Simulation summary

HfC (Fm-3m), Pt migration by the vacancy mechanism, on Hf's site, paired with a vacancy of Hf
functional: RPBE on r2SCAN geometries
remark: not checked against measurements
solute-vacancy binding energy (positive if they attract): 2.14 eV

cubic ScAl (Pm3̄m), vacancy-assisted gallium migration, from substitutional Ga on the Sc sublattice plus an Sc vacancy, the most stable pair having Ga on an Al site
functional: r2SCAN
remark: not checked against measurements; the host rearranges differently round the pair and the lone vacancy
solute-vacancy binding energy (positive if they attract): 0.44 eV

Ni2Al3 (P-3m1), Ga migration by the vacancy mechanism, on Ni's site, paired with a vacancy of Ni
functional: RPBE on r2SCAN geometries
remark: not checked against measurements
solute-vacancy binding energy (positive if they attract): 0.18 eV

cubic OsAl (Pm3̄m), vacancy-assisted tungsten migration, from substitutional W on the Os sublattice plus an Os vacancy, the most stable pair having W on an Al site
functional: RPBE on r2SCAN geometries
remark: not checked against measurements; may not be converged with the cell's size; the host rearranges differently round the pair and the lone vacancy
solute-vacancy binding energy (positive if they attract): 0.84 eV

tetragonal iridium(IV) oxide (IrO₂) (P4₂/mnm), vacancy-assisted vanadium migration, Ir-site substitutional–vacancy pair, vacancy also on the Ir site
functional: optB86b-vdW on r2SCAN geometries
remark: not checked against measurements
solute-vacancy binding energy (positive if they attract): 0.99 eV

cubic ruthenium monosilicide (RuSi) (Pm3̄m), vacancy-assisted platinum migration, Si-site substitutional–vacancy pair, vacancy also on the Si site
functional: PBEsol on r2SCAN geometries
remark: not checked against measurements
solute-vacancy binding energy (positive if they attract): -0.02 eV

orthorhombic nickel monosilicide (NiSi) (Pnma), vacancy-assisted rhodium migration, Rh_Si + V_Si start, lowest-energy pair with Rh on the Ni site, axes b < a < c
functional: optB86b-vdW on r2SCAN geometries
remark: not checked against measurements; may not be converged with the cell's size; the host rearranges differently round the pair and the lone vacancy
solute-vacancy binding energy (positive if they attract): 0.54 eV

cubic nickel disilicide (NiSi₂) (Fm3̄m), vacancy-assisted beryllium migration, Si-site substitutional–vacancy pair, vacancy also on the Si site
functional: PBEsol on r2SCAN geometries
remark: not checked against measurements
solute-vacancy binding energy (positive if they attract): -0.15 eV

tetragonal Ru₂Al₃ (I4/mmm), vacancy-assisted platinum migration, Ru-site substitutional–vacancy pair, vacancy also on the Ru site
functional: r2SCAN
remark: not checked against measurements
solute-vacancy binding energy (positive if they attract): 0.20 eV

hexagonal titanium carbosilicide (Ti₃SiC₂) (P6₃/mmc), vacancy-assisted manganese migration, Si-site substitutional–vacancy pair, vacancy also on the Si site
functional: RPBE on r2SCAN geometries
remark: not checked against measurements
solute-vacancy binding energy (positive if they attract): -0.02 eV

cubic ruthenium monoaluminide (RuAl) (Pm3̄m), vacancy-assisted palladium migration, from substitutional Pd on the Al sublattice plus an Al vacancy, the most stable pair having Pd on an Ru site
functional: PBEsol on r2SCAN geometries
remark: not checked against measurements; a structure wasn't relaxed in its final electronic state; a lower, disordered structure isn't counted; the vacancy wasn't relaxed in its final electronic state
solute-vacancy binding energy (positive if they attract): 0.42 eV

TiSi2 (Fddd), Ir migration by the vacancy mechanism, starting from Ir on Si's site and a vacancy of Si, whose lowest pair has Ir moved to Ti's site, axes a < b < c
functional: r2SCAN
remark: not checked against measurements; the host rearranges differently round the pair and the lone vacancy
solute-vacancy binding energy (positive if they attract): 1.32 eV